## amorphous SiO2 with 4.1 OH per nm², reaction O-H* + MoO2Br2 → O-MoO2Br* + HBr at a full inhibitor layer of bis(dimethylamino)dimethylsilane (bound by SiMe2(NMe2)2 + H* → SiC4H12N* + C2H7N; 2.1 per nm²), 1.45 nm² cell, gas at 10 Pa
transition-state theory on rev-vdW-DF2//r2SCAN+rVV10 results
remark: not checked against measurements; an unconfirmed saddle; one patch of a glass that a learned potential made; the slab has a lower form; with estimated vibrations
log10 of the net rate per site in s⁻¹, ignoring competing reactions (250 °C): -3.0
log10 of the net rate per site in s⁻¹, ignoring competing reactions (400 °C): -2.6
log10 of the net rate per site in s⁻¹, ignoring competing reactions (550 °C): -2.3